{"compound": "initially bare Si0.5Ge0.5(100), with buckled dimers (p(2×2)), after adsorbing 9.8 Br per nm²", "system": "reaction 1/2 Br2(g) → Br(surface), 1.23 nm² cell", "method": "HSE06//r²SCAN+rVV10", "remark": "r2SCAN+rVV10 missed its lab check on metals; a rebuilt layer, which a real surface needn't reach; one random arrangement of the alloy", "mean ΔE_rxn from zero up to this coverage [eV]": -1.49, "average ΔE of reaction over the coverage range from 8.2 per nm² to the present coverage [eV]": -0.64}
{"compound": "the reaction Ti(NH)F2* → Ti(NH)F* + F* on N/Ti-terminated TiN(100)", "method": "rev-vdW-DF2", "remark": "this method puts whole depositions too far uphill", "Δ_rE for separately adsorbed species [eV]": 0.88}
{"compound": "AlN (wurtzite), Mg content 25% and Ta content 12.5% of cation sites", "system": "(0001) film, ε_xx = ε_yy = -1%, single SQS cell (Al30Mg12Ta6N48), single ferroelectric domain", "method": "r²SCAN+rVV10", "remark": "not checked against measurements", "elastic stiffness C11 [GPa]": 320, "elastic stiffness C12 [GPa]": 140, "elastic stiffness C13 [GPa]": 113, "elastic stiffness C33 [GPa]": 260, "elastic stiffness C44 [GPa]": 90}
{"compound": "a single Cu adatom at a B step (with a triangular microfacet), with Co in every second site of its edge, of Cu(111)", "method": "DFT (PBEsol)", "remark": "the added element's arrangement is assumed", "distance to the nearest Cu atom at the step's foot [Å]": 2.35, "QTAIM charge at the foot of the step [e]": -0.02, "size of the Hirshfeld local spin moment at the step foot [μB]": 0.02}
{"compound": "Ge(100)-(2×1), with one OH and one H on each dimer, and every OH on the same side of the row", "system": "surface O atom (bonded to Ge, and to Hf of the adsorbate; level with the adsorbate-free surface's top heavy atom) beside the adsorbed product of the step O-H* + Hf(NMe2)4 → O-Hf(NMe2)3* + HNMe2, coverage 0.78 per nm²", "method": "r²SCAN ΔSCF on r²SCAN+rVV10 geometries", "remark": "its lab check passed, but had no case like this; the product may have lower forms", "binding energy E_b of the oxygen 1s level with respect to the vacuum level of the surface without adsorbates (calibrated to one measured line) [eV]": 534.87}
{"compound": "polar orthorhombic HfO2 (space group Pca2₁)", "system": "(101) film, 0% biaxial strain, homogeneous switching via Pbcm with O crossing the cation planes", "method": "DFT (PBEsol)", "remark": "the same calculation in r2SCAN+rVV10 missed its lab check; real films switch at far lower fields", "intrinsic coercive field from the maximum slope of the switching path, forward [MV/cm]": 18.2, "theoretical intrinsic coercivity from the steepest slope of the polarization-reversal path, backward [MV/cm]": 18.2}
{"compound": "amorphous InGaZnO4 of low density (5.53 g/cm³)", "system": "O atom (bonded to 4 In; 3.52 Å from the defect) at interstitial H (charge +1; as a hydroxyl; nearest metals Zn at 2.6 Å, In at 2.7 Å, In at 2.8 Å, Ga at 3.2 Å and Ga at 3.2 Å)", "method": "DFT (r2SCAN)", "remark": "such values missed their lab check; a learned potential made the glass; includes a lasting rearrangement of the glass; the sign means little, as η is near 1", "¹⁷O QCC (C_Q) [MHz]": 0.54, "quadrupolar asymmetry parameter η_Q": 0.97}
{"compound": "F/α-cristobalite SiO2(101) at a coverage of 4.9 nm⁻²", "system": "etch step (*O)2SiF2 + FNO(g) → (*O)SiF3 + *ONO (FNO breaking the Si-O back bond; once the site has reacted with 1 HF), 1.63 nm² slab model", "method": "transition-state theory on r²SCAN+rVV10", "remark": "this method missed its lab check on barriers; a lower path may exist", "log₁₀ of the barrier-crossing rate (s⁻¹ per free site) from the gas phase at 25 °C and 1 Torr": -4.9, "log₁₀ of the barrier-crossing rate (s⁻¹ per free site) from the gas phase at 250 °C and 1 Torr": -2.6, "log₁₀ of the barrier-crossing rate (s⁻¹ per free site) from the gas phase at 600 °C and 1 Torr": -1.1, "decadic logarithm of the barrier-crossing rate constant in s⁻¹ from the adsorbed state at 25 °C": 2.4, "decadic logarithm of the barrier-crossing rate constant in s⁻¹ from the adsorbed state at 250 °C": 5.8}
{"compound": "transition state for the gas-phase ligand-exchange reaction WBr5 + Si2H6 → WHBr4 + SiH3SiH2Br", "system": "reaction path with 2S+1 = 2", "method": "ωB97X-D3(BJ)", "interatomic distance R(W-Br) of the cleaving bond [Å]": 2.65, "MBO of the breaking W–Br bond": 0.55, "interatomic distance R(Si-H) of the cleaving bond [Å]": 1.77, "MBO of the breaking Si–H bond": 0.30, "forming W–H bond length [Å]": 1.74, "BO_Mayer(W–H) of the forming bond": 0.57}
{"compound": "RuF(ads) → Ru(ads) + F(ads) on O-covered Ru(0001) (11.8 O atoms/nm²)", "system": "lateral cell area: 1.02 nm²", "method": "r²SCAN+rVV10//rev-vdW-DF2", "remark": "the same calculation in rev-vdW-DF2 missed its lab check on clean surfaces' barriers", "activation barrier relative to the adsorbed reactant [eV]": 1.12, "transition-state destabilization relative to the clean surface, both energies referenced to the gas (positive = less stable) [eV]": 1.17}
{"compound": "β-silicon nitride", "system": "Sb(N), 3-fold Si-coordinated N site, mean distance 1.74 Å, total magnetic moment 0 μB for q = -2 and 1 μB for q = -3", "method": "DD-r²SCAN", "remark": "it has rearranged away from the named sites; one charge is never the lowest (negative U); such barriers missed their lab check, and real ones can be far lower", "classical barrier to electron trapping by the defect in charge state -2, from configuration-coordinate curves [eV]": 0.00, "electron capture barrier from Marcus theory (initial charge state -2) [eV]": 0.00}
{"compound": "solid Co(C6H10)(C5H5) (C6H10 has SMILES C=CCCC=C)", "system": "molecular crystal, space group Pc, 2 formula units per primitive cell, an ordered model of a disordered crystal", "method": "rev-vdW-DF2", "calculated density [g cm⁻³]": 1.517, "unit-cell length along the unique axis [Å]": 12.505}
{"compound": "Si(111) with a full layer of H, one on each top Si atom", "system": "etch step (*Si)2Si(OH)2 + H2O(g) + H2O(g) → (*Si)Si(OH)3 + *SiH + H2O(g) (H2O breaking the Si-Si back bond, with a second H2O as the proton's relay; once the site has reacted with 1 H2O), A = 1.15 nm² per surface cell", "method": "RPBE//r²SCAN+rVV10", "remark": "r2SCAN+rVV10 missed its lab check on barriers; a higher saddle may lie on the way; other bonds change too", "activation energy from an intermediate [eV]": 1.86, "energy of the TS referenced to the separated reactants [eV]": 1.43, "E_a,reverse relative to an intermediate [eV]": 1.59}
{"compound": "MoO adsorbed on Mo(110) precovered with 10.7 O per nm²", "system": "1.12 nm² cell", "method": "rev-vdW-DF2", "remark": "this method missed its lab check on clean surfaces; the layer rearranges into a higher form than its reference, and a lower one may exist; an adsorbed state may be short-lived; the layer has a lower arrangement that the search missed", "formation energy w.r.t. Mo(s) + H2O(g) + H2(g) [eV]": 0.73, "change in adsorption energy relative to the clean surface (positive = weaker binding) [eV]": 0.97}
{"compound": "gaseous SiCl3(StBu)", "system": "name: (tert-butanethiolato)trichlorosilane", "method": "ωB97M-V//ωB97X-D3(BJ)", "C 2p character of the excess-electron orbital in the fragmented anion [%]": 71, "H 1s character of the excess-electron orbital in the fragmented anion [%]": 26, "r_rms of the excess-electron orbital (fragmented anion) [Å]": 1.6}
{"compound": "m-ZrO2(-111) hydroxylated with 4.5 bridging OH nm⁻²", "system": "reaction SiMe2(NMe2)2 → SiMe2(NMe2)* + NMe2* (SiMe2(NMe2)2 = bis(dimethylamino)dimethylsilane), slab cell with a surface area of 1.33 nm²", "method": "r²SCAN+rVV10", "d_TS(Si–O) of the bond formed in the reaction [Å]": 1.82, "d_TS(N–Zr) of the bond formed in the reaction [Å]": 2.44, "Si–N separation at the saddle point for the bond that breaks [Å]": 2.15, "lower limit of the transition-state imaginary frequency [1/cm]": 65}
{"compound": "bixbyite In2O3", "space_group": "Ia-3", "system": "interstitial N, charge 0, C1 symmetry, atom: the defect's N, with 1 O and 3 In as neighbours", "method": "DFT (r2SCAN)", "Einstein frequency along the stiffest axis (all other atoms fixed) [1/cm]": 849, "Einstein wavenumber along the intermediate principal axis (all other atoms fixed) [1/cm]": 588, "single-atom vibrational frequency in the softest direction with all other atoms frozen [1/cm]": 337}
{"compound": "Pt adatoms on the Si-terminated (011) surface of PtSi (axes b < a < c)", "system": "lateral cell area: 1.58 nm²", "method": "RPBE//rev-vdW-DF2", "remark": "not checked against measurements; lies above a mixture of thinner and denser layers in rev-vdW-DF2", "E_f per adsorbate at 2.5 nm⁻² (average, referenced to bulk Pt) [eV]": 0.07}
{"compound": "fully strained AlAs epilayer on GaAs(001)", "system": "Al atom (bonded to 4 As at 2.46 Å; 6.4 Å into the AlAs from the interface) in a stack", "method": "r²SCAN ΔSCF on HSE06 geometries", "remark": "atoms' shifts narrowly missed their lab check; one small model of the interface; the frozen core made Al's shifts 12% off in test molecules", "Al 2p chemical shift from the average binding energy in the bulk-like region of the AlAs [eV]": 0.00}
{"compound": "polar orthorhombic (Pca21) ZrO2 with Gd on 3.12% of the cation sites, Ga on 3.12% of the cation sites and compensating vacancies on 1.56% of the O sites", "system": "stress-free, one quasi-random Zr30GdGaO63 cell, uniform polarization reversal with the polar and spacer layers swapping roles", "method": "HSE06 on r²SCAN+rVV10 geometries", "remark": "4f levels left out", "calculated VBM–CBM gap (at the transition state) [eV]": 5.26}
{"compound": "wurtzite ZnO", "space_group": "P63mc", "system": "B on Zn's site, charge +1", "method": "hybrid DFT (HSE06)", "nearest-neighbor B–O distance [Å]": 1.53, "k_stretch(B–O) for the nearest O [eV/Å²]": 4.9, "d(B–O) for the 2nd–4th nearest O atoms [Å]": 1.54, "radial force constant k_r between B and each of the 2nd to 4th closest neighbouring O atoms [eV/Å²]": 3.6}
{"compound": "one Cs atom on free-standing monolayer 1H-MoSe2 with one Se vacancy in the upper face", "system": "where it lands from above", "method": "r²SCAN+rVV10", "remark": "this method missed its lab check", "h above the central plane of the sheet [Å]": 3.72}
{"compound": "C-type scandia", "system": "Si(Sc), 24d site, 6-fold O coordination, mean distance 2.12 Å", "method": "DD-RSH-CAM", "remark": "the host's gap may be too wide; this method missed its lab check", "(-1/+1) defect level above the top of the valence band [eV]": 5.93, "(-1/+1) defect level below the bottom of the conduction band [eV]": 1.35}
{"compound": "atomically smooth, adsorbate-free Al-terminated NiAl(210) with the CsCl structure", "system": "1×1 surface unit cell", "method": "DFT (r2SCAN)", "remark": "not checked against measurements", "interband reflection probability of electrons": 0.09}